First-principles data

HSE06 run on monoclinic NbTlOF4(100) surface (C2), film thickness 4.6 Å finished: calculated minimum direct energy gap = 5.906 eV
HSE06 run on monoclinic NbHf3Sc2N6 (C2/m), neutral V_{N} (site 1 of 2), 36-atom host supercell finished: D(E) averaged from about 0.4 eV below to about 0.4 eV above EF = 0.197 states/eV per atom
DD-PBE0 run on Zn6S3Se2Te (Cm) finished: calculated max. energy gap near EF = 2.042 eV, calculated energy gap between occupied and unoccupied states = 2.042 eV
r2SCAN run on Mg2SiO4 (Fd-3m), Cd substituting for Si, 25% Cd finished: net spin magnetic moment per cell = 2 Bohr magnetons, largest local spin magnetic moment μ_spin = 0.425 Bohr magnetons
PBEsol run on Mo4Ru5Rh3Co4 (Fmm2) finished: volumetric mass density = 11.48 g/cc, mean nearest-neighbor separation = 2.593 angstrom, lattice parameter a = 7.428 angstrom, b-axis lattice constant = 7.492 angstrom, lattice constant c = 14.91 angstrom, average distance from Ru to its 12 nearest neighbors = 2.649 angstrom
HSE06 run on Rb2CaBr4 (C2/m), (010) surface, 10.8 Å film finished: valence band maximum below the vacuum level = 6.8 eV
HSE06 run on monoclinic Al7Au2Sr3 (C2/m), Sn_{Al} (7-fold site), on 1 of 21 sublattice sites finished: D(E) averaged from about 0.4 eV below to about 0.4 eV above EF = 0.342 states/eV per atom
r²SCAN+rVV10+SOC run on Ti3Pd5 (P4/mmm), Pb substituting for Ti (next to 10 Pd and 4 Ti), 1 in 12 finished: D(E) averaged from about 0.4 eV below to about 0.4 eV above EF = 0.729 states/eV per atom
HSE06+BSE run on monoclinic AlLaGeO5 (C2/c) finished: n at 589 nm including e–h interaction = 1.974
r2SCAN run on triclinic Sn4Co2Pd (P-1) finished: lattice parameter a = 4.115 angstrom, b-axis lattice constant = 5.163 angstrom, lattice constant c = 6.605 angstrom, volumetric mass density = 8.954 g/cc, mean nearest-neighbor separation = 2.620 angstrom, average distance from Co to its 10 nearest neighbors = 2.673 angstrom
vdW-DF2 run on orthorhombic NiCoFe2 (Pmmm) (remark: doubtful: it includes the strain energy of another functional's geometry) finished: formation enthalpy = 0.1 eV per atom
SG4 run on Mg2Rh (I4/mmm), neutral Mg vacancy, 27-atom cell, Mg-rich (remark: doubtful) finished: ΔEf = 2.4 eV
PBEsol run on monoclinic Au4BaAs2(100) surface (C2/m), film thickness 4.0 Å finished: surface energy = 0.7 J/m2
PET-OMat-S (machine-learned potential) run on Zr4NbC4 (I4/m) finished: c44 = 120.6 GPa, ν (Hill average) = 0.204, longitudinal sound velocity vl (polycrystalline) = 7.396 km/s, vt (polycrystal) = 4.510 km/s, θD^el = 614.5 K
HSE06 run on monoclinic Cd4BeS2Te3 (Cm) finished: calculated energy gap = 1.0 eV
HSE06 run on rhombohedral Zn2PdBa(11-20) surface (R3m), film thickness 4.4 Å finished: D(E) averaged from about 0.2 eV below to about 0.2 eV above EF = 0.544 states/eV per atom
r2SCAN run on hexagonal Fe5Si3 (P63/mcm), Ga_{Fe} (15-fold site), on 1 of 20 sublattice sites (remark: doubtful) finished: net spin magnetic moment per cell = 33.19 Bohr magnetons
r²SCAN+D3(BJ) run on rhombohedral ScSbSe3 (R3m) finished: lattice parameter a = 3.931 angstrom, lattice constant c = 28.43 angstrom, volumetric mass density = 5.284 g/cc, mean nearest-neighbor separation = 2.715 angstrom, average interlayer spacing = 9.477 angstrom
HSE06 run on orthorhombic Ti2ZrGeO8 (C222) finished: lattice parameter a = 5.350 angstrom, b-axis lattice constant = 9.857 angstrom, lattice constant c = 5.365 angstrom
r2SCAN run on Mn3CdGe2 (P6/mmm) finished: lattice parameter a = 5.651 angstrom, lattice constant c = 3.786 angstrom, volumetric mass density = 6.701 g/cc, mean nearest-neighbor separation = 2.553 angstrom, average distance from Mn to its 10 nearest neighbors = 2.695 angstrom
HSE06 run on rhombohedral BiAlO3 (R3c) finished: formation enthalpy = -2.1 eV per atom
PET-MAD-S 1.6 (machine-learned potential) run on orthorhombic Ga3Al5Cd6Pt2Sr4 (Fmm2) finished: bulk modulus B = 56 GPa
optB88-vdW run on orthorhombic Mo2WNbSe8 (Imm2), neutral V_{Se} (site 4 of 4), 24-atom host supercell (remark: doubtful: the cells may differ in a second way, such as a distortion that only some of them made, so their differences needn't come from the stated change) finished: D(E) averaged from about 0.4 eV below to about 0.4 eV above EF = 0.190 states/eV per atom
r²SCAN+D3(BJ)-ATM run on cubic Sn2Sc6N(111) surface (Fm-3m), film thickness 5.1 Å finished: D(E) averaged from about 0.2 eV below to about 0.2 eV above EF = 1.130 states/eV per atom
HSE06 run on 2H-CuAlO2 (P63/mmc), Co substituting for Al, 1 in 8 finished: calculated max. energy gap near EF = 2.753 eV, calculated energy gap between occupied and unoccupied states = 2.753 eV
r²SCANh run on Sr2In4O7N (P1), far pair finished: calculated max. energy gap near EF = 1.959 eV, calculated energy gap between occupied and unoccupied states = 1.959 eV, net spin magnetic moment per cell = 2 Bohr magnetons, largest local spin magnetic moment μ_spin = 0.766 Bohr magnetons
PBEsol run on orthorhombic Sc4CP2(010) surface (Pbam), film thickness 10.3 Å finished: calculated energy gap = 0.0 eV
GAM run on monoclinic SnLa3O3 (C2/m) (remark: doubtful: the average over energy may be far from the value at the Fermi level itself, and can even change the other way) finished: D(E) averaged from about 0.4 eV below to about 0.4 eV above EF = 0.266 states/eV per atom
r²SCAN+SOC run on tetragonal Mo3WTa2N4 (P4mm) finished: D(E) averaged from about 0.2 eV below to about 0.2 eV above EF = 0.287 states/eV per atom
HSE06 run on monoclinic RbH4VO2F4 (C2/c), neutral v_{F} (site 2 of 2), 24-atom host supercell finished: calculated energy gap between occupied and unoccupied states = 0.920 eV, net spin magnetic moment per cell = 5 Bohr magnetons, largest local spin magnetic moment μ_spin = 2.675 Bohr magnetons
r2SCAN run on SnAg5, (010)-oriented slab, ~9 Å thick ({110} of the parent cubic lattice) (remark: doubtful) finished: workfunction = 3.9 eV
r2SCAN run on tetragonal Au2Y3La (P4/mmm) finished: volume per atom = 27 Å³ per atom